Computed values

[PBEsol] Hf5Zr3N8 [Cm], -3% uniaxial deformation along [010], cell otherwise fixed: mean nearest-neighbour (NN) spacing = 2.213 angstrom, minimum distance from Zr to its nearest neighbors = 2.235 angstrom, maximum first-shell Zr–neighbour separation r_max = 2.305 angstrom
[PBE] Pt2Si3 [P63/mmc], -2.25% biaxial strain in the (0001) plane, other dimensions held: mean nearest-neighbour (NN) spacing = 2.441 angstrom, minimum distance from Pt to its nearest neighbors = 2.400 angstrom, maximum first-shell Pt–neighbour separation r_max = 2.713 angstrom